DFT (PBEsol) predicts that tetragonal (P42/nmc) ZrO2 with In on 6.25% of the cation sites and compensating vacancies on 1.56% of the O sites (clamped to the polar phase's (001) plane at 0% biaxial strain, in its own lowest orientation, one quasi-random Zr30In2O63 cell) (remark: the same calculation in r2SCAN+rVV10 missed its lab check) has a mean static dielectric constant at fixed strain of 55.9, a static relative permittivity perpendicular to the film plane, strain held fixed, 4-fold axis lying in the plane of 76.1, a smallest principal component of the clamped static dielectric tensor of 20.1, a second-largest principal static permittivity at constant strain of 67.7 and a highest principal static k value at fixed strain of 80.0.